Calculated properties

With r²SCAN+rVV10, we obtain for a neutral S atom on C's site in H-passivated diamond(110) (1.07 nm² surface cell) (remark: a carrier lies partly on the slab's underside; its electronic state is in doubt; the reference's carrier lies at the surface, so it depends on that one's depth) a mean S–host bond distance with S in the 3rd atomic layer of 1.74 Å, a mean length of the S atom's bonds to the host in the fourth atomic layer of 1.71 Å and a fifth-layer mean S–host bond length of 1.71 Å.